{"formula": "Na3As-type Na3Sb", "case": "+1.6% biaxial strain in the (0001) plane, other dimensions held", "xc": "PET-OMAD-S (machine-learned potential)", "lowest optical phonon at the zone centre (negative if imaginary) [cm⁻¹]": 43.51}
{"formula": "AlLiTe2", "sg": "R-3m, No. 166", "xc": "mBJ", "electron effective mass [m_e]": 0.33}
{"formula": "NiCu", "sg": "C2/m", "case": "+1.2% uniaxial strain along [010]", "xc": "EAM (force field)", "energy relative to the unstrained cell [meV/atom]": 0.957, "uniaxial stress, positive in tension [GPa]": 2.164}
{"formula": "Pt7NiGe3Si5", "sg": "Pm", "case": "+2.4% biaxial strain in the (001) plane, other dimensions held", "xc": "r2SCAN", "density of states within about 0.4 eV of the Fermi level [states/eV per atom]": 0.267}
{"formula": "cubic perovskite TiCaO3", "xc": "WC", "hole mass (harmonic mean over directions) [m_e]": 1.207}
{"formula": "In4Sb3I3", "sg": "P2/m, No. 10", "case": "-2.25% biaxial strain in the (001) plane", "xc": "r2SCAN", "remark": "doubtful: it includes the strain energy of another functional's geometry", "energy relative to the unstrained cell [meV/atom]": 16.54}
{"formula": "ordered InSe0.125S0.125Te0.75", "sg": "Cmm2, No. 35", "case": "+2% uniaxial strain along [001]", "xc": "PBE", "volume [Å³/atom]": 33.0}
{"formula": "rock salt RbBr", "xc": "PBE+D3(BJ)", "formation energy [eV/atom]": -2.01, "experimental value": "formation enthalpy -389.2 kJ/mol (298 K)"}